Calculated properties

According to PBE, Sc<sub>2</sub>AlN<sub>3</sub> (Immm) has a shear modulus (Hill average) of 148.0 GPa and a Young's modulus (Hill average) of 358.9 GPa. At the PET-MAD-S 1.6+D3(BJ) (machine-learned potential) level, Al<sub>2</sub>B<sub>3</sub>As<sub>2</sub>P<sub>3</sub> (Cm) shows a shear modulus (Hill average) of 80.43 GPa, a Young's modulus (Hill average) of 193.0 GPa, a highest zone-centre vibration of the computed cell of 708.0 cm⁻¹, an energy of mixing from Al2B3P5 and Al2B3As5 in the Cm structure of 21.99 meV/atom, a Poisson's ratio (Hill average) of 0.200 and a Vickers hardness (empirical estimate) of 12.14 GPa. According to PBEsol+D3, SnZnSe2 (R3m) has a shear modulus (Hill average) of 15.94 GPa, a Young's modulus (Hill average) of 42.11 GPa, an elastic constant C11 of 71.21 GPa, an elastic constant C12 of 27.62 GPa and an elastic constant C13 of 23.06 GPa. In experiments on CdSe (F-43m), the Young's modulus is 53 GPa (film, on GaSb (211)B substrate, nanoindentation). In experiments on CdSe (P63mc), the shear modulus is 15.3 GPa and the Poisson's ratio is 0.37. At the LDA level, zinc-blende CdSe (F-43m) shows a shear modulus (Hill average) of 16.52 GPa, a Young's modulus (Hill average) of 45.27 GPa, an elastic constant C11 of 70.99 GPa, an elastic constant C12 of 51.95 GPa, an elastic constant C44 of 23.88 GPa and a Poisson's ratio (Hill average) of 0.371. According to MACE-MPA-0 (machine-learned potential), W<sub>2</sub>Ag (Fmmm) has a shear modulus (Hill average) of 41.03 GPa, a Young's modulus (Hill average) of 113.1 GPa, a Poisson's ratio (Hill average) of 0.378, a longitudinal speed of sound in a polycrystal of 3.616 km/s, a transverse speed of sound in a polycrystal of 1.600 km/s and an elastic Debye temperature of 211.5 K. According to PBEsol, Ge<sub>5</sub>Si<sub>7</sub> (P3m1) has a shear modulus (Hill average) of 56.69 GPa, a Young's modulus (Hill average) of 138.8 GPa, an elastic constant C11 of 169.5 GPa, an elastic constant C12 of 48.46 GPa and an elastic constant C13 of 31.10 GPa. At the rigid-ion Morse (force field) level, Ge<sub>3</sub>SiO<sub>8</sub> (P2/m) shows a shear modulus (Hill average) of 156.5 GPa, a Young's modulus (Hill average) of 397.6 GPa, a Poisson's ratio (Hill average) of 0.270, a longitudinal speed of sound in a polycrystal of 9.368 km/s, a transverse speed of sound in a polycrystal of 5.256 km/s and an elastic Debye temperature of 833.1 K. At the PET-OMAD-S (machine-learned potential) level, ScAl<sub>4</sub>GaN<sub>6</sub> (Cm) shows a shear modulus (Hill average) of 170.6 GPa, a Young's modulus (Hill average) of 412.8 GPa, a highest zone-centre vibration of the computed cell of 763.0 cm⁻¹, an energy of mixing from Sc5GaN6 and Al5GaN6 in the C2/m structure of 49.72 meV/atom, a Poisson's ratio (Hill average) of 0.210 and a longitudinal speed of sound in a polycrystal of 9.920 km/s. At the PBE level, In<sub>3</sub>AlSb<sub>4</sub> (Cm) shows a shear modulus (Hill average) of 21.00 GPa, a Young's modulus (Hill average) of 53.49 GPa, a Poisson's ratio (Hill average) of 0.273, a Vickers hardness (empirical estimate) of 3.172 GPa, a longitudinal speed of sound in a polycrystal of 3.626 km/s and a transverse speed of sound in a polycrystal of 2.025 km/s. According to PET-MAD-S 1.6+D3(BJ) (machine-learned potential), In2Te5 (Cmc21) has a shear modulus (Hill average) of 9.54 GPa, a Young's modulus (Hill average) of 24.52 GPa and a Poisson's ratio (Hill average) of 0.285. According to SevenNet-l3i5 (machine-learned potential), B2 YIn has a shear modulus (Hill average) of 8.27 GPa, a Young's modulus (Hill average) of 23.68 GPa, an elastic constant C11 of 59.20 GPa, an elastic constant C12 of 56.65 GPa, an elastic constant C44 of 21.86 GPa and a Poisson's ratio (Hill average) of 0.431. At the PET-OMat-S (machine-learned potential) level, SrCoO2 (P3121) shows a shear modulus (Hill average) of 25.42 GPa, a Young's modulus (Hill average) of 69.66 GPa, an elastic constant C11 of 129.6 GPa, an elastic constant C12 of 83.85 GPa, an elastic constant C13 of 66.54 GPa and an elastic constant C33 of 116.4 GPa. At the MEAM (force field) level, MnCo<sub>3</sub> (Pm-3m) shows a shear modulus (Hill average) of 73.22 GPa, a Young's modulus (Hill average) of 194.7 GPa, an energy of mixing from Mn and Co in the Fm-3m structure of -76.13 meV/atom, a Poisson's ratio (Hill average) of 0.329, a longitudinal speed of sound in a polycrystal of 5.777 km/s and a transverse speed of sound in a polycrystal of 2.916 km/s. At the PET-OMat-S (machine-learned potential) level, CaMg3H8 (Immm) shows a shear modulus (Hill average) of 20.50 GPa, a Young's modulus (Hill average) of 53.21 GPa, a highest zone-centre vibration of the computed cell of 1429 cm⁻¹, an energy of mixing from MgH2 and CaH2 in the P42/mnm structure of 12.66 meV/atom, a Poisson's ratio (Hill average) of 0.298 and a longitudinal speed of sound in a polycrystal of 6.991 km/s. At the EAM (force field) level, Ti<sub>2</sub>CuAl (Pmmm) (remark: doubtful: it relaxed to a cell whose proportions differ from the given one's by over 8%) shows a shear modulus (Hill average) of 33.41 GPa and a Young's modulus (Hill average) of 90.33 GPa. At the PET-OMAD-S+D3(BJ) (machine-learned potential) level, InSbSe<sub>3</sub> (R3m) shows a shear modulus (Hill average) of 21.38 GPa, a Young's modulus (Hill average) of 56.07 GPa, an elastic constant C11 of 87.34 GPa, an elastic constant C12 of 39.87 GPa, an elastic constant C13 of 34.14 GPa and an elastic constant C33 of 62.19 GPa.